First-principles data

Substitutional copper on the molybdenum site (CuMo) in molybdenite (MoS₂) (P6₃/mmc) (25% Cu) was studied in r2SCAN-L (remark: doubtful), where its total spin moment per cell equals 0.128 μ_B and its maximum local spin moment equals 0.034 μ_B.
Substitutional tin on the tantalum site (SnTa) in Ta₂Zn₃O₈ (C2/c) (1 in 4) was studied in r2SCAN+rVV10, where its total spin moment per cell equals 1 μ_B and its maximum local spin moment equals 0.313 μ_B.
Within AM05+U, substitutional ruthenium on the vanadium site (Ru_{V}) in tetragonal scheelite VBiO₄ (I4₁/a) (1 in 4) (remark: doubtful: the moment doesn't fit the electron count, so bands are partly filled on this k-mesh) is found to have a total spin moment per cell of 1.666 μ_B and a maximum local spin moment of 0.999 μ_B.
Substitutional iridium on the mercury site (IrHg) in zinc-blende HgSe (1 in 16) was studied in r2SCAN+D3(BJ) (remark: doubtful: the moment doesn't fit the electron count, so bands are partly filled on this k-mesh), where its total spin moment per cell equals 2.037 μ_B and its maximum local spin moment equals 1.004 μ_B.